First-principles data

Task: estimate the HSE06 result for TaGeP (space group P4/nmm).
Answer: ΔEf -0.5 eV atom⁻¹

Task: estimate the r2SCAN result for Al2AuAgS4 (space group I-4).
Answer: ΔEf -0.8 eV atom⁻¹

Task: estimate the r2SCAN+rVV10 result for Cd4SSeTe2 (space group R3m) (remark: doubtful: it includes the strain energy of another functional's geometry).
Answer: ΔEf -0.6 eV atom⁻¹

Task: estimate the PET-OMat-S (machine-learned potential) result for ZrInLiSe3 (space group P21/m).
Answer: ΔEf -1.0 eV atom⁻¹

Task: estimate the MACE-MPA-0 (machine-learned potential) result for SnMgNa2Se4 (space group I-4) (remark: doubtful: it relaxed to a cell whose proportions differ from the given one's by over 8%).
Answer: ΔEf -0.9 eV atom⁻¹

Q: What does r2SCAN+SOC give for TiZr2Zn3N6 (space group C2/m)?
A: The ΔEf is -1.0 eV atom⁻¹.

Q: What does r2SCAN give for MoGeSi (space group I4mm)?
A: The ΔEf is -0.3 eV atom⁻¹.

Q: What does PBEsol give for Al2WV3C2 (space group P3m1)?
A: The ΔEf is -0.5 eV atom⁻¹.

Task: estimate the PET-MAD-S 1.6 (machine-learned potential) result for L10 GaTi.
Answer: ΔEf -0.5 eV atom⁻¹

Task: estimate the r2SCAN result for Ga2Co3Sr (space group P6/mmm) (remark: doubtful).
Answer: ΔEf -0.1 eV atom⁻¹

Q: What does r2SCAN give for CuIr2Y3 (space group P4/mmm)?
A: The ΔEf is -0.7 eV atom⁻¹.

Task: estimate the r2SCAN+rVV10 result for CdAs2 (space group I4122).
Answer: ΔEf -0.1 eV atom⁻¹
Experiment gives it a formation enthalpy of -4.2 kcal/mol, or -0.0607 eV/atom (298 K).

Task: estimate the RPA@r2SCAN result for NaAgH3 (space group I4/mmm) (remark: doubtful: it includes the strain energy of another functional's geometry).
Answer: ΔEf 0.1 eV atom⁻¹

Q: What does r2SCAN+D4 give for Al2ZnCuLa (space group I-4m2)?
A: The ΔEf is -0.4 eV atom⁻¹.

Q: What does r2SCAN give for Al2InLi3Se6 (space group I-4)?
A: The ΔEf is -1.2 eV atom⁻¹.

Q: What does HSE06 give for AlSc2K3Sb3H3 (space group R3)?
A: The ΔEf is -0.5 eV atom⁻¹.

Task: estimate the LDA result for NaAgPtF6 (space group P312).
Answer: ΔEf -1.8 eV atom⁻¹

Task: estimate the PBEsol result for AuZnBa2 (space group P3m1).
Answer: ΔEf -0.3 eV atom⁻¹

Task: estimate the PBEsol result for Ti4N3 (space group I4/mmm).
Answer: ΔEf -1.7 eV atom⁻¹

Q: What does r2SCAN+rVV10 give for PbSTe (space group P63mc)?
A: The ΔEf is -0.1 eV atom⁻¹.

Q: What does PBEsol give for BaAl2ZrO6 (space group P-3m1)?
A: The ΔEf is -2.9 eV atom⁻¹.

Task: estimate the GAM result for Ba2LaRuO6 (space group R-3) (remark: not the ground state).
Answer: ΔEf -2.1 eV atom⁻¹

Q: What does PBEsol give for HgLiCsF6 (space group P3m1)?
A: The ΔEf is -1.8 eV atom⁻¹.

Q: What does PET-OMat-S (machine-learned potential) give for TiWC2 (space group Amm2)?
A: The ΔEf is -0.2 eV atom⁻¹.

Task: estimate the PBEsol+D3(BJ) result for Ga2Al3PN4 (space group R3m).
Answer: ΔEf -0.8 eV atom⁻¹

Task: estimate the PBEsol result for Bi2Ni2LaBa (space group P-3m1).
Answer: ΔEf -0.6 eV atom⁻¹

Task: estimate the r2SCAN+SOC result for Ru2Mg2P (space group P4/mbm).
Answer: ΔEf -0.5 eV atom⁻¹

Task: estimate the r2SCAN result for Mg2GeO4 (space group Fd-3m).
Answer: ΔEf -2.6 eV atom⁻¹

Task: estimate the PBEsol result for SrZnHgAl2 (space group Cmcm).
Answer: ΔEf -0.3 eV atom⁻¹

Task: estimate the optB86b-vdW result for VTa2C2Si (space group I4mm) (remark: doubtful: it includes the strain energy of another functional's geometry).
Answer: ΔEf -0.3 eV atom⁻¹

Q: What does PBEsol+D3 give for KRbLi2I4 (space group Amm2)?
A: The ΔEf is -1.6 eV atom⁻¹.

Task: estimate the HSE06 result for CdK2GeSe4 (space group I-4).
Answer: ΔEf -0.9 eV atom⁻¹